[DFT-PBEsol] tetragonal (P42/nmc) HfO2 with Ce on 6.25% of the cation sites, with the dopants filling adjacent cation planes in turn, normal to the polar phase's c axis, stress-free, Hf30Ce2O64 cell (remark: not checked against measurements): computed E_gap (counting any defect levels) = 2.36 eV
[DFT-HSE06] polar orthorhombic (Pca21) HfO2 with Sc on 6.25% of the cation sites and W on 3.12% of the cation sites, stress-free, one quasi-random Hf29Sc2WO64 cell (remark: not checked against measurements): computed E_gap (counting any defect levels) = 4.11 eV
[r2SCAN+rVV10] polar orthorhombic (Pca21) Hf₀.₅Zr₀.₅O₂ with Y on 6.25% of the cation sites and compensating vacancies on 1.56% of the O sites, (001) film at 0% biaxial strain, one quasi-random Hf15Zr15Y2O63 cell (remark: not checked against measurements): computed E_gap (counting any defect levels) = 3.79 eV
[DFT-r2SCAN] zinc blende Ga0.75Sc0.25N with Lu on 2.08% of the cation sites, stress-free, one quasi-random Ga35Sc12LuN48 cell (remark: the same calculation in HSE06 missed its lab check): computed E_gap (counting any defect levels) = 2.76 eV
[DFT-r2SCAN] monoclinic (P21/c) ZrO2 with Mg on 3.12% of the cation sites and compensating vacancies on 1.56% of the O sites, clamped to the polar phase's (001) plane at 0% biaxial strain, in its own lowest orientation, one quasi-random Zr31MgO63 cell (remark: not checked against measurements): computed E_gap (counting any defect levels) = 4.09 eV
[HSE06 on r2SCAN+rVV10 geometries] polar orthorhombic (Pca21) ZrO₂ with Cr on 12.5% of the cation sites and compensating vacancies on 3.12% of the O sites, stress-free, one quasi-random Zr28Cr4O62 cell (remark: not checked against measurements): computed E_gap (counting any defect levels) = 3.84 eV
[HSE06 on r2SCAN+rVV10 geometries] polar orthorhombic (Pca21) Hf₀.₅Zr₀.₅O₂ with Ca on 9.38% of the cation sites and compensating vacancies on 4.69% of the O sites, stress-free, one quasi-random Zr15Hf14Ca3O61 cell, uniform polarization reversal with the polar and spacer layers swapping roles (remark: a more distorted form of the stress-free polar phase is lower; includes an atom's hop to another site): computed E_gap (at the transition state) = 5.46 eV
[DD-PBE0 on r2SCAN+rVV10 geometries] anatase polymorph of TiO₂, (001) film clamped to the lattice of SrVO3, space group I41/amd (remark: not checked against measurements): computed E_gap = 3.37 eV
[HSE06 on r2SCAN+rVV10 geometries] zinc blende AlN co-doped with 4.17% Mg and 2.08% V on the cation sites, stress-free, one quasi-random Al45Mg2VN48 cell (remark: this method missed its lab check): computed E_gap (counting any defect levels) = 2.14 eV
[HSE06 on r2SCAN+rVV10 geometries] 5L MoS₂ (AbA BcB AbA CaC AbA), sites lettered from the bottom, anions in capitals (remark: not checked against measurements): computed E_gap = 1.48 eV
[r2SCAN+rVV10] Sn-doped monoclinic HfO₂ (P21/c) with 3.12% of cation sites doped and uncompensated O vacancies on 3.12% of O sites, stress-free, one quasi-random Hf31SnO62 cell (remark: not checked against measurements): computed E_gap (counting any defect levels) = 2.07 eV
[HSE06 on r2SCAN+rVV10 geometries] Ce:HfO₂ in the monoclinic P21/c structure at 12.5% cation substitution, the dopants filling consecutive adjacent cation planes normal to the polar phase's c axis, stress-free, Hf28Ce4O64 cell (remark: not checked against measurements): computed E_gap (counting any defect levels) = 3.91 eV
[DD-PBE0 on r2SCAN+rVV10 geometries] PbZrO₃ (lead zirconate) in R3c, rhombohedral: computed E_gap = 4.16 eV
[HSE06 on r2SCAN+rVV10 geometries] polar orthorhombic (Pca21) HfO2 with In on 3.12% of the cation sites and Nb on 3.12% of the cation sites, stress-free, one quasi-random Hf30InNbO64 cell, lowest unconstrained path found for polarization reversal in 32 formula units: computed E_gap (at the transition state) = 4.84 eV
[HSE06 on r2SCAN+rVV10 geometries] planar-constrained hexagonal h-Al₀.₇₅Sc₀.₂₅N doped with Ti on 18.8% of cation sites and charge-balanced by 6.25% cation vacancies, stress-free, one quasi-random Al24Sc12Ti9N48 cell (remark: this method missed its lab check): computed E_gap (counting any defect levels) = 2.24 eV
[HSE06 on r2SCAN+rVV10 geometries] rock-salt Ga₀.₇₅Sc₀.₂₅N doped with 25 at.% Al (cation basis), stress-free, one quasi-random Ga24Sc12Al12N48 cell (remark: this method missed its lab check): computed E_gap (counting any defect levels) = 3.19 eV